First-principles data

rVV10 run on orthorhombic PdS₂ in #61 finished: lowest optical phonon at the zone centre (negative if imaginary) = 28.92 cm⁻¹
MACE-MPA-0 (machine-learned potential) run on rhombohedral GaInPAs in #160, biaxial ε∥ = -1.5%, (0001) plane finished: lowest optical phonon at the zone centre (negative if imaginary) = 56.98 cm⁻¹
rVV10 run on SrSiP2 in P3m1 finished: lowest optical phonon at the zone centre (negative if imaginary) = -29.64 cm⁻¹
DFT (PBE) run on tetragonal AgCsO in #139 finished: lowest optical phonon at the zone centre (negative if imaginary) = 35.23 cm⁻¹
PBE+D3(BJ) run on trigonal BiSbTe₂ in #156, biaxial ε∥ = -3.6%, (0001) plane finished: lowest optical phonon at the zone centre (negative if imaginary) = 20.35 cm⁻¹
r2SCAN meta-GGA run on AgO in P42/mmc, -0.75% biaxial strain in the (001) plane finished: lowest optical phonon at the zone centre (negative if imaginary) = 114.4 cm⁻¹
DFT (PBEsol) run on HGaO2 in Pmn21, on the lattice of HInO2 finished: lowest optical phonon at the zone centre (negative if imaginary) = 104.9 cm⁻¹, mean electronic relative permittivity = 4.549, long-wavelength refractive index (mean over directions) = 2.133; vs experimental value: unstrained HGaO2 (Pnma): refractive index = 1.827 (at 589 nm)
DFT (PBE) run on rhombohedral InCuTe₂ in #166 finished: lowest optical phonon at the zone centre (negative if imaginary) = 44.51 cm⁻¹